Calculated properties

| formula | symmetry | system | theory | remark | result |
|---|---|---|---|---|---|
| monoclinic HfO2 | - | complex of Zr on the Hf site and an O self-interstitial (Zr_Hf–O_i), charge +1, spin 1/2, about C1 symmetry, nucleus: O with 3 Hf at 2.05 to 2.13 Å and 1 O at 2.29 Å, 2.29 Å from the atom with the most spin | HSE06 | this charge is never the stable one | isotropic ¹⁷O hyperfine coupling a -23.7 MHz; axial ¹⁷O hyperfine coupling b (A∥ = a + 2b) -17.7 MHz; quadrupole coupling eQVzz/h of ¹⁷O 1.15 MHz; field-gradient asymmetry η 0.32; net spin on the atom (in its Voronoi cell) 0.101 electrons; net s spin on the atom (in its PAW sphere) 0.004 electrons |
| ordered Hf0.5Zr0.5O2 | Pc | complex of W on the Hf site and H in an interstitial position (W_Hf–H_i), polar orthorhombic phase, Hf and Zr in alternate (001) planes, charge 0, spin 1/2, about C1 symmetry, nucleus: O with 1 H at 2.08 Å, 1 W at 2.12 Å, 2 Zr at 2.14 to 2.32 Å and 1 Hf at 2.15 Å, 2.12 Å from the atom with the most spin | DD-PBE0 on HSE06 geometries | - | isotropic ¹⁷O hyperfine coupling a 3.15 MHz; axial ¹⁷O hyperfine coupling b (A∥ = a + 2b) -3.81 MHz; quadrupole coupling eQVzz/h of ¹⁷O -3.67 MHz; net spin on the atom (in its Voronoi cell) 0.022 electrons |
| MgO | Fm-3m | N on O's site next to a vacancy of Mg, charge -1, spin 1, about C2v symmetry, nucleus: O with 6 Mg at 2.08 to 2.14 Å, 2.93 Å from the atom with the most spin, mean of 2 alike | PBEsol on HSE06 geometries | - | isotropic ¹⁷O hyperfine coupling a -2.51 MHz; axial ¹⁷O hyperfine coupling b (A∥ = a + 2b) -4.90 MHz; quadrupole coupling eQVzz/h of ¹⁷O -1.02 MHz; net spin on the atom (in its Voronoi cell) 0.058 electrons |
| C-type Y2O3 | - | complex of Ge on the Y site and Ge on the Y site (Ge_Y–Ge_Y), charge -1, spin 1/2, on the Y site with 6 O at a mean 2.28 Å and the Y site with 6 O at a mean 2.28 Å, about C1 symmetry, nucleus: O with 3 Y at 2.17 to 2.21 Å, 2.75 Å from the atom with the most spin | DD-PBE0 on HSE06 geometries | this charge is never the stable one | isotropic ¹⁷O hyperfine coupling a -15.9 MHz; axial ¹⁷O hyperfine coupling b (A∥ = a + 2b) -4.60 MHz; quadrupole coupling eQVzz/h of ¹⁷O 0.90 MHz; net spin on the atom (in its Voronoi cell) 0.033 electrons |
| sapphire (Al2O3) | - | complex of Hf on the Al site and Y on the Al site (Hf_Al–Y_Al), charge 0, spin 1/2, about C3 symmetry, nucleus: O with 3 Al at 1.81 to 1.96 Å and 1 Y at 2.09 Å, 4.05 Å from the atom with the most spin, mean of 3 alike | HSE06 | - | isotropic ¹⁷O hyperfine coupling a -1.57 MHz; axial ¹⁷O hyperfine coupling b (A∥ = a + 2b) -0.83 MHz; quadrupole coupling eQVzz/h of ¹⁷O 3.31 MHz; field-gradient asymmetry η 0.75; net spin on the atom (in its Voronoi cell) 0.007 electrons; net p spin on the atom (in its PAW sphere) 0.002 electrons |
| monoclinic ZrO2 | - | complex of La on the Zr site and Si on the Zr site (La_Zr–Si_Zr), charge 0, spin 1/2, about C1 symmetry, nucleus: O with 1 O at 2.13 Å and 3 Zr at 2.19 to 2.27 Å, with the most spin | PBEsol on HSE06 geometries | a lower, rearranged state exists | isotropic ¹⁷O hyperfine coupling a -42.2 MHz; axial ¹⁷O hyperfine coupling b (A∥ = a + 2b) -90.5 MHz; quadrupole coupling eQVzz/h of ¹⁷O -9.00 MHz; net spin on the atom (in its Voronoi cell) 0.589 electrons |
| β-Ga2O3 | C2/m | Fe on Ga's site next to Zn on Ga's site, charge +1, spin 3/2, on the Ga site with 4 O at a mean 1.84 Å and the Ga site with 6 O at a mean 2.00 Å, about C1 symmetry, nucleus: O with 1 Fe at 1.86 Å and 2 Ga at 1.89 Å, 1.86 Å from the atom with the most spin | DD-PBE0 on HSE06 geometries | the ground state is unsure | isotropic ¹⁷O hyperfine coupling a -6.35 MHz; axial ¹⁷O hyperfine coupling b (A∥ = a + 2b) -4.47 MHz; quadrupole coupling eQVzz/h of ¹⁷O 7.34 MHz; net spin on the atom (in its Voronoi cell) 0.023 electrons |
| rutile TiO2 | P42/mnm | Pt on Ti's site, charge +2, spin 1, about C1 symmetry, nucleus: O with 1 Pt at 1.91 Å and 2 Ti at 2.14 to 2.16 Å, with the most spin, mean of 2 alike | HSE06 | - | isotropic ¹⁷O hyperfine coupling a -23.8 MHz; axial ¹⁷O hyperfine coupling b (A∥ = a + 2b) -48.1 MHz; quadrupole coupling eQVzz/h of ¹⁷O 8.32 MHz; field-gradient asymmetry η 0.55; net spin on the atom (in its Voronoi cell) 0.614 electrons; net s spin on the atom (in its PAW sphere) 0.010 electrons |
| α-quartz SiO2 | - | complex of S on the O site and a Si vacancy (S_O–V_Si), charge +1, spin 1/2, about C1 symmetry, nucleus: O with 2 Si at 1.61 to 1.62 Å, 3.5 Å from the atom with the most spin | r2SCAN on HSE06 geometries | this charge is never the stable one; in a test radical the isotropic part was over 25% off the all-electron value | isotropic ¹⁷O hyperfine coupling a -8.27 MHz; axial ¹⁷O hyperfine coupling b (A∥ = a + 2b) -1.08 MHz |
| tetragonal HfSiO4 | I41/amd | complex of La on the Hf site and P on the Si site (La_Hf–P_Si), charge -1, spin 1/2, about C1 symmetry, nucleus: O with 1 P at 1.61 Å and 2 Hf at 2.18 to 2.30 Å, 1.61 Å from the atom with the most spin | HSE06 | this charge is never the stable one | isotropic ¹⁷O hyperfine coupling a -35.8 MHz; axial ¹⁷O hyperfine coupling b (A∥ = a + 2b) -6.73 MHz; quadrupole coupling eQVzz/h of ¹⁷O -5.78 MHz; field-gradient asymmetry η 0.46; net spin on the atom (in its Voronoi cell) 0.044 electrons; net s spin on the atom (in its PAW sphere) 0.004 electrons |